DFT results

| Formula | Space group | System | Method | Calculated bandgap energy [eV] |
|---|---|---|---|---|
| Co2NiSi6 (100) surface | No. 139 | 7.6 Å film | GGA-PBEsol | 0.00 |